Within rev-vdW-DF2, a neutral arsenic monovacancy (V_As) (next to 6 Hf) in hexagonal SrHf3As4 (P63/mmc) (48-atom host supercell) is found to have a DOS within ~0.4 eV of E_F of 0.332 states/eV per atom.